{"formula": "Al6AuEu", "sg": "P4/mmm", "xc": "DFT (r2SCAN)", "nearest neighbours (Al–Al) [Å]": 2.54, "nearest neighbours (Au–Al) [Å]": 2.61, "nearest neighbours (Eu–Al) [Å]": 3.30}
{"formula": "Sn4InCu", "sg": "C2/c", "xc": "DFT (r2SCAN)", "electrons per atom (filled shells, Sn 5s)": 1.7, "band centre from the Fermi level (filled shells, Sn 5s) [eV]": -6.71, "electrons per atom (filled shells, Sn 5p)": 2.4, "band centre from the Fermi level (filled shells, Sn 5p) [eV]": -3.36}
{"formula": "Rb3Au3Sb2", "sg": "R-3m", "xc": "r2SCAN+rVV10", "energy above hull [meV/atom]": 0.0, "cohesive energy [eV/atom]": 2.95, "density [g/cm³]": 7.02, "formation energy with spin-orbit coupling [eV/atom]": -0.498}
{"formula": "ZnLuRbSe3", "sg": "Cmcm", "xc": "r2SCAN+rVV10", "formation energy [eV per atom]": -1.60}
{"formula": "InLa2N", "sg": "Cmcm", "xc": "DFT (r2SCAN)", "permittivity at 633 nm (ε1)": 1.7, "permittivity at 633 nm (ε2)": 20}
{"formula": "MgGe2VO6", "sg": "P21/c", "xc": "r2SCAN+U", "energy above hull [meV/atom]": 53, "density [g/cm³]": 4.54}
{"formula": "Y2PdAl", "sg": "P4/mmm", "xc": "DFT (r2SCAN)", "states at the Fermi level [per eV per atom]": 0.49}
{"formula": "Zn12Er", "sg": "I4/mmm", "xc": "DFT (r2SCAN)", "interband ε2 (0.5 eV)": 59, "interband ε2 (0.75 eV)": 55, "interband ε2 (1 eV)": 47, "interband ε2 (1.25 eV)": 33, "interband ε2 (1.5 eV)": 31, "interband ε2 (2 eV)": 35}
{"formula": "PaPb2Rb3O6", "sg": "P-3m1", "xc": "r2SCAN shifted to the HSE06 gap", "onset of direct absorption at 1 per μm [eV]": 3.92, "theoretical onset above band gap [eV]": 0.16, "onset of direct absorption at 10 per μm [eV]": 3.99, "direct absorption at 589 nm [per μm]": 0.00, "efficiency of an ideal solar cell 0.5 μm thick by direct absorption [%]": 0.1}
{"formula": "CaAuZn11", "sg": "C2/m", "xc": "DFT (r2SCAN)", "bulk modulus [GPa]": 86}
{"formula": "GaZnF6", "sg": "R-3", "xc": "DFT (r2SCAN)", "electrons per atom (filled shells, F 2p)": 5.6, "band centre from the valence band top (filled shells, F 2p) [eV]": -1.87}
{"formula": "Cu2Co3PdSe8", "sg": "R3m", "xc": "DFT (r2SCAN)", "formation energy [eV per atom]": -0.29}
{"formula": "2H-tungsten(IV) telluride", "sg": "P63/mmc", "xc": "r2SCAN+rVV10", "hole mass (in the ab plane) [m_e]": 0.57, "hole mass (along c) [m_e]": 1.2}
{"formula": "TaLiCs2Se4", "sg": "Fddd", "xc": "r2SCAN+rVV10", "mean Bader basin volume (Cs) [Å³]": 40.6, "mean Bader basin volume (Li) [Å³]": 3.6, "mean Bader basin volume (Ta) [Å³]": 16.1, "mean Bader basin volume (Se) [Å³]": 43.2}
{"formula": "Cu3Ag", "sg": "C2/m", "xc": "DFT (r2SCAN)", "interband ε2 (3 eV)": 6.1, "interband ε2 (5 eV)": 5.4}
{"formula": "Al11V9Ti4", "sg": "Cmmm", "xc": "DFT (r2SCAN)", "states at the Fermi level per eV per atom of its element (Ti 3d)": 0.90, "states at the Fermi level per eV per atom of its element (V 3d)": 0.73, "states at the Fermi level per eV per atom of its element (Al 3p)": 0.17}
{"formula": "Al2FeTi2", "sg": "I41/amd", "xc": "DFT (r2SCAN)", "field gradient Vzz (Ti) [×10²¹ V/m²]": 5.49, "field gradient's asymmetry (Ti)": 0.39, "quadrupole coupling size (Ti) [MHz]": 32.8, "highest NQR line (Ti) [MHz]": 6.92, "field gradient Vzz (Fe) [×10²¹ V/m²]": 2.09, "field gradient's asymmetry (Fe)": 0.00}
{"formula": "NiYbH3", "sg": "Pm-3m", "xc": "DFT (r2SCAN)", "electrons per atom (filled shells, H 1s)": 1.1, "band centre from the Fermi level (filled shells, H 1s) [eV]": -6.61}
{"formula": "RuMnBa2O6", "sg": "C2/m", "xc": "r2SCAN+U", "magnetisation [T]": 0.087}
{"formula": "NiSr2F6", "sg": "P42/mnm", "xc": "r2SCAN+U", "hole mass (in the ab plane) [m_e]": 29}
{"formula": "Sr4SBr6", "sg": "P42/nmc", "xc": "r2SCAN+rVV10", "nearest neighbours (Sr–S) [Å]": 2.86, "nearest neighbours (Sr–Br) [Å]": 3.05}
{"formula": "WRhPt2", "sg": "I-4m2", "xc": "DFT (r2SCAN)", "states at the Fermi level [per eV per atom]": 0.68}
{"formula": "Rb3HfS3", "sg": "C2/m", "xc": "hybrid DFT (HSE06)", "theoretical band gap [eV]": 0.74}
{"formula": "Zn6ZrMg", "sg": "Amm2", "xc": "DFT (r2SCAN)", "formation energy [eV per atom]": -0.19}
{"formula": "Zr2CoNi", "sg": "Amm2", "xc": "DFT (r2SCAN)", "elastic constant (C44) [GPa]": 6.2, "elastic constant (C55) [GPa]": 64.9, "elastic constant (C66) [GPa]": 64.7}
{"formula": "GdBa2SbO6", "sg": "R-3", "xc": "r2SCAN shifted to the HSE06 gap", "onset of direct absorption at 1 per μm [eV]": 5.88, "theoretical onset above band gap [eV]": 0.22, "onset of direct absorption at 10 per μm [eV]": 6.41, "direct absorption at 589 nm [per μm]": 0.00, "efficiency of an ideal solar cell 0.5 μm thick by direct absorption [%]": 0.0}
{"formula": "Cs3Ho2ScTe6", "sg": "C2/m", "xc": "r2SCAN+rVV10", "formation energy [eV per atom]": -1.59}
{"formula": "Mo4ThCs4O16", "sg": "P2/c", "xc": "DFT (r2SCAN)", "electron mass (along b) [m_e]": 4.8, "electron mass (along c) [m_e]": 15}
{"formula": "Mg6RhAu3", "sg": "P21/m", "xc": "DFT (r2SCAN)", "plasma frequency [eV]": 4.90, "rms Fermi velocity [×10⁵ m/s]": 7.54, "resistivity times mean free path [×10⁻¹⁶ Ω m²]": 16.4, "lowest plasma frequency [eV]": 3.92, "highest plasma frequency [eV]": 5.97, "resistivity times mean free path along best axis [×10⁻¹⁶ Ω m²]": 11.7}
{"formula": "Ag2Ca5Si2", "sg": "Cmce", "xc": "DFT (r2SCAN)", "absorption of a small sphere in water (400 to 700 nm) [μm²/μm³]": 21, "absorption of a small sphere in water (700 to 1350 nm) [μm²/μm³]": 9.8}
{"formula": "Zn5Ag4Mg2", "sg": "Fmmm", "xc": "DFT (r2SCAN)", "volume [Å³ per atom]": 18.0}
{"formula": "ReRbF8", "sg": "P4/nmm", "xc": "DFT (r2SCAN)", "formation energy [eV per atom]": -2.48}